Calculated properties

SrZnO2 (space group Cmcm)
functional: SevenNet-0 (machine-learned potential)
E$_{form}$: -2.1 eV/atom